TaCu₄Au₅ (space group P4/mmm) was studied in DFT-r2SCAN, where its field gradient Vzz (Ta) equals 14.3 ×10²¹ V/m², its field gradient's asymmetry (Ta) equals 0.00, its quadrupole coupling size (Ta) equals 1097 MHz and its highest NQR line (Ta) equals 235 MHz. Within DFT-r2SCAN, BaRh₄B (space group P6/mmm) is found to have a field gradient Vzz (B) of -0.40 ×10²¹ V/m², a field gradient's asymmetry (B) of 0.00, a quadrupole coupling size (B) of 0.394 MHz and a highest NQR line (B) of 0.197 MHz. Within DFT-r2SCAN, La₄Ag₃Ga (space group P4/mmm) is found to have a field gradient Vzz (Ga) of -4.28 ×10²¹ V/m², a field gradient's asymmetry (Ga) of 0.00, a quadrupole coupling size (Ga) of 17.7 MHz and a highest NQR line (Ga) of 8.85 MHz. HfFe₆Ge₆ (space group P6/mmm) was studied in DFT-r2SCAN, where its field gradient Vzz (Hf) equals -7.76 ×10²¹ V/m², its field gradient's asymmetry (Hf) equals 0.00, its quadrupole coupling size (Hf) equals 632 MHz, its highest NQR line (Hf) equals 135 MHz, its field gradient Vzz (Fe) equals -3.18 ×10²¹ V/m² and its field gradient's asymmetry (Fe) equals 0.81. La₂MgAlO₆ (space group R-3) was studied in DFT-r2SCAN, where its field gradient Vzz (O) equals 1.66 ×10²¹ V/m², its field gradient's asymmetry (O) equals 0.32, its quadrupole coupling size (O) equals 1.03 MHz and its highest NQR line (O) equals 0.302 MHz. Rb₃AgNi₂F₉ (space group C2/m) was studied in r2SCAN+U, where its field gradient Vzz (Ag) equals -19.1 ×10²¹ V/m², its field gradient's asymmetry (Ag) equals 0.01, its field gradient Vzz (Ni) equals -1.72 ×10²¹ V/m², its field gradient's asymmetry (Ni) equals 0.01, its quadrupole coupling size (Ni) equals 6.73 MHz and its highest NQR line (Ni) equals 3.37 MHz. Ba₄InI₂Br (space group P2/m) was studied in r2SCAN+rVV10, where its field gradient Vzz (In) equals 15.0 ×10²¹ V/m², its field gradient's asymmetry (In) equals 0.22, its quadrupole coupling size (In) equals 279 MHz, its highest NQR line (In) equals 46.3 MHz, its field gradient Vzz (Br) equals -4.46 ×10²¹ V/m² and its field gradient's asymmetry (Br) equals 0.67. C₁₄H₁₃NOS (space group P2₁) was studied in r2SCAN+rVV10, where its field gradient Vzz (O) equals -16.6 ×10²¹ V/m², its field gradient's asymmetry (O) equals 0.89, its quadrupole coupling size (O) equals 10.3 MHz, its highest NQR line (O) equals 2.76 MHz, its field gradient Vzz (N) equals -7.96 ×10²¹ V/m² and its field gradient's asymmetry (N) equals 0.02. NaMgAl(SO₄)₃ (space group R3c) was studied in DFT-r2SCAN, where its field gradient Vzz (Na) equals -1.03 ×10²¹ V/m², its field gradient's asymmetry (Na) equals 0.00, its quadrupole coupling size (Na) equals 2.58 MHz, its highest NQR line (Na) equals 1.29 MHz, its field gradient Vzz (Mg) equals 0.34 ×10²¹ V/m² and its field gradient's asymmetry (Mg) equals 0.00. Within DFT-r2SCAN, YGe (space group Pnma) is found to have a field gradient Vzz (Y) of -1.76 ×10²¹ V/m², a field gradient's asymmetry (Y) of 0.96, a field gradient Vzz (Ge) of -10.0 ×10²¹ V/m², a field gradient's asymmetry (Ge) of 0.14, a quadrupole coupling size (Ge) of 47.5 MHz and a highest NQR line (Ge) of 7.90 MHz. BaGaSi (space group P-6m2) was studied in DFT-r2SCAN, where its field gradient Vzz (Ba) equals -1.90 ×10²¹ V/m², its field gradient's asymmetry (Ba) equals 0.00, its quadrupole coupling size (Ba) equals 10.8 MHz, its highest NQR line (Ba) equals 5.42 MHz, its field gradient Vzz (Ga) equals 0.68 ×10²¹ V/m² and its field gradient's asymmetry (Ga) equals 0.00. HfNbRu₂ (space group Pmma) was studied in DFT-r2SCAN, where its field gradient Vzz (Hf) equals -1.29 ×10²¹ V/m², its field gradient's asymmetry (Hf) equals 0.50, its quadrupole coupling size (Hf) equals 105 MHz, its highest NQR line (Hf) equals 21.9 MHz, its field gradient Vzz (Nb) equals -0.43 ×10²¹ V/m² and its field gradient's asymmetry (Nb) equals 0.93.